| Formula | Space group | Case | Theory | Remark | Result |
|---|---|---|---|---|---|
| Hf3SSe3Te2 | P3m1 | neutral S vacancy, 36-atom cell, from the pure elements | rev-vdW-DF2 | doubtful: it includes the strain energy of another functional's geometry | E_form 4.78 eV |
| WNi9Sn2 | P4/mmm | - | r2SCAN+SOC | - | electronic density of states near the Fermi level (within about 0.4 eV) 0.741 states/eV per atom |
| Hf3RuPd2 (110) surface | P4/mmm | slab thickness = 4.5 Å | PET-OMat-S (machine-learned potential) | - | specific surface energy 1.42 J/m^2 |
| Sc3CuZn3Si2 | P-62m | (10-10) surface, 5.5 Å film | r2SCAN+D3(BJ) | - | specific surface energy 2.05 J/m^2 |
| In2TeMoO8 | Cmmm | - | r²SCAN | - | average volume per atom 12.3 Å³ per atom |
| ScMo2Al4 | I4/mmm | (101) surface, 12.3 Å film | HSE06 | - | electronic density of states near the Fermi level (within about 0.2 eV) 0.307 states/eV per atom |
| Y2CuS | P21/m | - | GGA-PBEsol | - | average volume per atom 20.8 Å³ per atom |
| MgY2ZrO6 | P21/c | neutral O vacancy (site 3 of 3), 40-atom cell | r2SCAN+rVV10 | - | calculated largest Eg near the Fermi energy 3.275 eV; calculated E_LUMO − E_HOMO 1.559 eV |
| NaICl2 (11-20) surface | P63/mmc | slab thickness = 10.9 Å | HSE06 | - | E_vac − E_CBM 3.88 eV |
| Mn | Cmcm | neutral interstitial B atom (B_{i}), 24-atom cell, chemical potentials of the pure elements | SevenNet-0 (machine-learned potential) | - | E_form -0.20 eV |
| Ti2CrZn | P4/mmm | - | TM | - | electronic density of states near the Fermi level (within about 0.2 eV) 0.979 states/eV per atom; avg. Fermi velocity vF 2.721 10⁵ m/s |
| Li2S | P63/mmc | (11-20) surface, 7.8 Å film | LDA | - | E_vac − E_CBM 2.04 eV |
| Mg4La2PtAg | Amm2 | (110) surface, 3.9 Å film | HSEsol | - | vacuum work function 2.91 eV |
| Ga3AlN4 | Cm | (010) surface, 7.9 Å film | GGA-PBEsol | - | specific surface energy 2.02 J/m^2 |
| CoCu2Al | - | (11-20) film, ~8 Å thick | GGA-PBEsol | - | electronic density of states near the Fermi level (within about 0.2 eV) 0.741 states/eV per atom; spin polarisation in the vicinity of the Fermi level -37.91 %; maximum spin magnetic moment on a single atom 1.424 Bohr magnetons |
| BaCaZn | C2/m | - | GGA-PBEsol | - | calculated bandgap energy 0.00 eV |